Simulation summary

[DFT (r2SCAN)] CaNi5Si3 (Cmcm), (001) surface: r2SCAN molecular adsorption energy of CO = -2.29 eV